Simulation summary

Formula	Case	Method	Remark	Result
O-covered Ru(0001) (1.0 O atoms per nm² on the terrace)	etch step *RuO2 + *O → RuO3(g) (the Ru is an adatom, and takes O from the terrace), 1.01 nm² supercell	r²SCAN+rVV10	not checked against measurements	reaction energy (to the separated products) 6.19 eV; reaction energy (to the adsorbed products, before desorption) 1.16 eV; desorption energy of the gaseous product 5.03 eV; reaction energy (to the adsorbed product in its lowest form found) 0.69 eV; desorption energy of the gaseous product (from its lowest adsorbed form found) 5.50 eV
reaction of adsorbed H2 with adsorbed I to form adsorbed HI and adsorbed H on molybdenum (321)	-	RPBE//rev-vdW-DF2	not checked against measurements	reaction energy (each species adsorbed separately) 1.36 eV